Simulation summary

DFT-LDA run on Sc2Al3Ga (R-3m) (remark: doubtful: it includes the strain energy of another functional's geometry) finished: ΔH_mix relative to ScAl2 (Fd-3m) and ScGa2 (Fd-3m) = -18.89 meV per atom
GGA-PBE run on rhombohedral ordered ScAl0.5Ga1.5 (#166) (remark: doubtful: it includes the strain energy of another functional's geometry) finished: ΔH_mix relative to ScAl2 (Fd-3m) and ScGa2 (Fd-3m) = -16.84 meV per atom